| Compound | Space group | Case | Theory | Remark | Surface energy [J/m²] |
|---|---|---|---|---|---|
| AuAgCuIn₃ | C2/m, monoclinic | (110) slab, 14.1 Å slab | r2SCAN+SOC | doubtful: it includes the strain energy of another functional's geometry | 0.5 |
| B20 PdGa | - | (001) slab, 14.6 Å slab | HSE06 | doubtful: it includes the strain energy of another functional's geometry | 1.2 |